Calculated properties

When the reaction Mo(CH2CHCH2)Cp(CO)2* → MoCp(CO)2* + CH2CHCH2* on Mo(110) precovered with 1.7 (Cp) per nm² (lateral cell area: 1.75 nm²) is calculated with harmonic transition-state theory on RPBE//rev-vdW-DF2 (remark: no saddle, as the path falls straight to the products; may be too fast, as any rise to the separated fragments isn't counted), the log10(sr) at 300 °C, with sr the reactive sticking coefficient without blocking by the layer is 0.0.
When an Al atom (bonded to 3 C, and to O of the surface) of intact adsorbed AlMe3 on hydroxylated α-Al2O3(0001), with 15.3 bridging OH per nm² (coverage 0.73 per nm²) is calculated with r2SCAN ΔSCF on r2SCAN+rVV10 geometries (remark: not checked against measurements), the EB(Al 2p3/2) − EB(Al 2p3/2, Al bonded to 3 C in gaseous AlMe3) is -2.46 eV, the initial-state part of the Al 2p3/2 shift (relative to Al bonded to 3 C in gaseous AlMe3) is -1.33 eV and the final-state (screening) part of the Al 2p3/2 shift (relative to Al bonded to 3 C in gaseous AlMe3) is -1.13 eV.
When an O atom (bonded to 3 Y at 2.15 to 2.18 Å; 5.2 Å into the amorphous Y2O3 from the interface) in a stack of amorphous Y2O3 on amorphous SiO2 is calculated with PBEsol ΔSCF on HSE06 geometries (remark: atoms' shifts narrowly missed their lab check; one small model of the interface), the O 1s core-electron binding energy shift (ΔCEBE), with the a-Y2O3 interior average set to zero is -0.20 eV, the initial-state contribution to the O 1s core-level shift relative to the mean line inside the amorphous Y2O3 is -0.23 eV and the final-state contribution to the O 1s core-level shift relative to the mean line inside the amorphous Y2O3 is 0.03 eV.
We ran transition-state theory on rev-vdW-DF2 on r2SCAN+rVV10 geometries on one Ar atom on free-standing graphene with a divacancy whose 4 rim atoms are replaced by N (remark: not checked against measurements; rough, by a factor of ten or more; no tunnelling) and found that its common logarithm of the passage rate in s⁻¹ through one opening from gas at 1 bar and 25 °C is -96.3 and its common logarithm of the passage rate in s⁻¹ through one opening from gas at 1 bar and 400 °C is -39.5.
We ran r2SCAN+rVV10 on wurtzite GaN with Zn on 8.33% of the cation sites and Ti on 8.33% of the cation sites ((0001) film at +2% biaxial strain, one quasi-random Ga40Zn4Ti4N48 cell) (remark: this method missed its lab check) and found that its ion-clamped dielectric constant perpendicular to c is 5.91 and its high-frequency dielectric constant parallel to the c axis is 6.12.
We ran RPBE on the migration of a substitutional Cr impurity atom into a neighboring V_Ru in Ru in P6_3/mmc (d = 2.64 Å, Δ(x, y, z) = (0.33, 0.67, 0.5) in fractional coordinates) (remark: not checked against measurements) and found that its saddle-point energy relative to the initial state is 1.32 eV.
When Si_In at the P core of the 90° Shockley partial dislocation in InP in F-43m (Burgers vector 1/6⟨112⟩, line along ⟨110⟩, glide plane (111), core structure: glide set, with the double-period reconstruction, one defect per 16.7 Å of line) is calculated with r2SCAN, the shortest interatomic distance from Si in the bulk crystal (charge state +1) is 2.31 Å and the Löwdin charge of Si in the bulk, charge state +1 is 0.48 e.
We ran r2SCAN+rVV10 on the reaction [C5H7O2]* + Hf(MeCp)2Me(OMe) → Me* + [C5H7O2]Hf(MeCp)2(OMe) (Hf(MeCp)2Me(OMe) = methoxo(methyl)bis(methylcyclopentadienyl)hafnium) at a full inhibitor layer of acetylacetone (enol) (bound by Hacac + NH2* → C5H7O2* + NH3; 3.4 per nm²), less one molecule per cell, on NH2/NH-terminated amorphous Si3N4 (4.3 NH2/nm², 4.3 NH/nm²) (slab cell with a surface area of 1.16 nm²) (remark: an unconfirmed saddle; one patch of a glass that a learned potential made; the slab has a lower form) and found that its length of the reacting Hf–O bond in the transition-state structure is 3.71 Å, its length of the reacting C–Si bond in the transition-state structure is 2.50 Å, its length of the reacting Hf–C bond in the transition-state structure is 2.38 Å and its length of the reacting O–Si bond in the transition-state structure is 1.82 Å.
We ran PBE0-D3(BJ)//ωB97X-D3(BJ) on the gas-phase dissociative ionization e⁻ + Zr(NMe2)2(OH) → Zr(NMe2)2 + OH⁺ + 2 e⁻ (remark: not checked against measurements; a ground state's spin is unsure) and found that its thermochemical threshold at 0 K is 18.45 eV.
When a Zn atom (bonded to 4 O; 3.24 Å from the defect) at interstitial H (charge -1; as a hydroxyl; nearest metals In at 2.4 Å, In at 2.6 Å, In at 2.6 Å, Ga at 2.7 Å and In at 3.0 Å) in amorphous In-Ga-Zn oxide (In:Ga:Zn = 5:1:3) is calculated with HSE06 on r2SCAN geometries (remark: such values missed their lab check; a learned potential made the glass; the structure isn't a minimum in HSE06; it may ionize in a larger cell; metals trap two of the electrons, and in HSE06 such forms are almost never as stable as charge +1), the ⁶⁷Zn C_Q is 17.9 MHz.
We ran transition-state theory with Eckart tunneling on PBE0-D3(BJ)//ωB97X-D3(BJ) on the gas-phase proton-transfer reaction AlH(CH3)2 + HI → AlH(CH3)I + CH4 (remark: the same calculation in ωB97M-V missed its lab check on rates) and found that its log10 rate constant (cm3 molecule-1 s-1, 100 °C, high-P limit) is -12.3, its log10 rate constant (cm3 molecule-1 s-1, 200 °C, high-P limit) is -12.4, its log10 rate constant (cm3 molecule-1 s-1, 300 °C, high-P limit) is -12.4 and its log10 rate constant (cm3 molecule-1 s-1, 400 °C, high-P limit) is -12.4.
When an F atom (bonded to Hf of the surface) of reacted ClF3 (split into ClF2 (on Hf) and F (on Hf)) on monoclinic HfO2(-111) hydroxylated to 2.3 bridged and 2.3 terminal OH groups/nm² (0.76 nm⁻² coverage) is calculated with HSE06 ΔSCF on r2SCAN+rVV10 geometries (remark: its lab check passed, but had no case like this; other products may be lower), the BE(F 1s) relative to E_vac of the surface prior to adsorption (single-line experimental calibration) is 688.77 eV.
When SiHI2(ads) → SiHI(ads) + I(ads) on NiSi(111) with mixed Ni/Si termination is calculated with r2SCAN+rVV10//rev-vdW-DF2 (remark: not checked against measurements), the surface reaction energy ΔE, each adsorbate in its own cell is -0.75 eV.
When an additional H atom in a-Ti37Al27C36 (in one cell, at the highest saddle of the easiest endless path, with nearby atoms Al 1.69, Ti 1.86, Al 2.01 Å away, without zero-point energy) is calculated with PBEsol on rescaled r2SCAN geometries (remark: not checked against measurements; for H in metallic glasses such barriers are mostly above the measured ones; a learned potential made the glass), the permeation activation energy (per atom, referenced to gas-phase H2) is 0.24 eV and the diffusion barrier is 0.95 eV.
When an isolated system of one neutral arsenic atom and one neutral rhodium atom (for the lowest-energy unrestricted determinant found) is calculated with scalar-relativistic r2SCAN, the mean-square total spin ⟨S²⟩ at a distance of 0.3 Å is 6.01, the mean-square total spin ⟨S²⟩ at a distance of 0.35 Å is 0.00, the mean-square total spin ⟨S²⟩ at a distance of 0.4 Å is 0.00, the mean-square total spin ⟨S²⟩ at a distance of 0.45 Å is 0.00, the mean-square total spin ⟨S²⟩ at a distance of 0.5 Å is 2.01 and the mean-square total spin ⟨S²⟩ at a distance of 0.6 Å is 2.01.
We ran HSE06 on C at an interstitial site (C_i) in wurtzite AlN in P6_3mc (total magnetization (μB): 1 for q = -1, 0 for q = -2, metastable minimum for q = -2) and found that its trap level Et − Ev (1-/2-) is 4.62 eV and its trap depth Ec − Et (1-/2-) is 0.97 eV.